First-principles data

Hf2VTiN4 (Cmmm) by PET-OMat-S (machine-learned potential) (remark: without LO-TO splitting) → highest zone-center phonon frequency 640 cm-1
lonsdaleite (C) (P6_3/mmc) by GGA-PBE (remark: without LO-TO splitting) → highest zone-center phonon frequency 1307 cm-1; vs experiment: C (diamond, Fd-3m): highest zone-centre phonon = 1332.3 cm⁻¹ (Raman)